Calculated properties

Within r2SCAN meta-GGA, polar orthorhombic (Pca21) ZrO₂ (+2% biaxially strained (001) film, homogeneous polarization reversal along the T-phase path) (remark: not checked against measurements) is found to have a c-axis spontaneous polarization, half the polarization change on switching of 42.7 μC cm⁻².